DFT results

Q: What does PBEsol ΔSCF on r²SCAN+rVV10 geometries give for a surface Co atom (bonded to 7 Si, and to Cl and Ti of the adsorbate; 0.4 Å below the adsorbate-free surface's top heavy atom) beside reacted TiCl4 (split into Cl3Ti (on Co and Si) and Cl (on Co and Si)) on CoSi₂(111) (bare, Si-Co-Si termination) (coverage 0.91 per nm²) (remark: its lab check passed, but had no case like this; other products may be lower)?
A: The ΔEB(Co 2p3/2) relative to the substrate line is -0.10 eV.

Task: estimate the PBEsol ΔSCF on r²SCAN+rVV10 geometries result for a surface Co atom (bonded to 9 Co, and to B of the adsorbate; 0.1 Å above the adsorbate-free surface's top heavy atom; one of 2 alike) beside reacted B2H6 (split into B2H5 (on Co) and H (on Co)) on bare Co(0001) (coverage 1.19 per nm²) (remark: its lab check passed, but had no case like this; other products may be lower; about the mean of a spin-split line).
Answer: ΔEB(Co 2p3/2) relative to the substrate line -0.18 eV